Calculated properties

- orthorhombic Al2As6Ga5InP2 [Fmm2], -4.5% biaxial strain in the (001) plane: r2SCAN d_max from Ga to its first coordination shell 2.417 angstrom, strain along the (001) plane normal 4.038 %